NbMn4Al (F-43m) / MACE-MPA-0 (machine-learned potential) / polycrystalline P-wave velocity 6.398 km/s / polycrystalline shear wave velocity 3.240 km/s / θD from the mean sound velocity 463.4 K
CoAg2Cu (P4/mmm) / PBEsol / polycrystalline P-wave velocity 4.584 km/s / polycrystalline shear wave velocity 2.193 km/s / θD from the mean sound velocity 305.5 K
CrPdFe3Ni (R3m) / PBEsol (remark: doubtful) / polycrystalline P-wave velocity 5.740 km/s / polycrystalline shear wave velocity 3.287 km/s / θD from the mean sound velocity 476.4 K
InAlBSb3 (Pmn2_1) / r²SCAN / polycrystalline P-wave velocity 4.477 km/s / polycrystalline shear wave velocity 2.598 km/s / θD from the mean sound velocity 286.2 K
Li3PTe4 (P-43m) / PET-OMAD-S (machine-learned potential) / polycrystalline P-wave velocity 1.961 km/s / polycrystalline shear wave velocity 1.011 km/s / θD from the mean sound velocity 100.3 K
Ta2HfC3 (Immm) / PBEsol / polycrystalline P-wave velocity 6.577 km/s / polycrystalline shear wave velocity 3.974 km/s / θD from the mean sound velocity 582.7 K
NbW2Mo3 (Amm2) / PBEsol / polycrystalline P-wave velocity 5.833 km/s / polycrystalline shear wave velocity 3.110 km/s / θD from the mean sound velocity 412.6 K
MgSc2Ag (Fm-3m) / PET-OMat-S (machine-learned potential) / polycrystalline P-wave velocity 4.693 km/s / polycrystalline shear wave velocity 2.438 km/s / θD from the mean sound velocity 292.2 K
CaSiF6 (calcium hexafluorosilicate) (Fm-3m) / SevenNet-0 (machine-learned potential) / polycrystalline P-wave velocity 6.296 km/s / polycrystalline shear wave velocity 3.261 km/s / θD from the mean sound velocity 432.4 K
NiSn2 (Fm-3m) / MACE-MPA-0 (machine-learned potential) / polycrystalline P-wave velocity 3.723 km/s / polycrystalline shear wave velocity 1.783 km/s / θD from the mean sound velocity 216.5 K
Ti3TaSi2 (Cmmm) / PBEsol / polycrystalline P-wave velocity 5.911 km/s / polycrystalline shear wave velocity 3.053 km/s / θD from the mean sound velocity 411.6 K
ordered AlAs0.4Sb0.6 (Imm2) / PBEsol / polycrystalline P-wave velocity 5.024 km/s / polycrystalline shear wave velocity 2.822 km/s / θD from the mean sound velocity 313.6 K
Lu3ScZn2In2 (I4mm) / HSE06 / polycrystalline P-wave velocity 3.724 km/s / polycrystalline shear wave velocity 2.111 km/s / θD from the mean sound velocity 247.2 K
Mn5Ga (Cmmm) / PBEsol / polycrystalline P-wave velocity 6.476 km/s / polycrystalline shear wave velocity 3.434 km/s / θD from the mean sound velocity 512.0 K
Sc2NiZnSi2 (Pmm2) / PBEsol (remark: doubtful: it relaxed to a cell whose proportions differ from the given one's by over 8%) / polycrystalline P-wave velocity 6.664 km/s / polycrystalline shear wave velocity 3.963 km/s / θD from the mean sound velocity 525.8 K
TiRh7 (Fm-3m) / GFN1-xTB (tight binding) / polycrystalline P-wave velocity 5.335 km/s / polycrystalline shear wave velocity 3.042 km/s / θD from the mean sound velocity 416.0 K